Computed values

## InNbP2I2 (P2/m)
PBE+D3(BJ) results
average distance from the I site to its 2 nearest neighbors: 2.861 Å